First-principles data

NbO$_2$ (P-3m1)
functional: PBE+D3(BJ)
density of states within about 0.2 eV of the Fermi level: 0.934 states/eV per atom
mean Fermi velocity: 2.357 10⁵ m/s

Si$_3$Ge$_2$ (R-3m)
functional: rev-vdW-DF2
density of states within about 0.2 eV of the Fermi level: 0.430 states/eV per atom